Simulation summary

According to r2SCAN meta-GGA, GeSi2N4 (space group R-3) has a heat of formation of -0.90 eV per atom.
According to r2SCAN+rVV10, GaGeSe (space group P6_3mc) has a heat of formation of -0.44 eV per atom.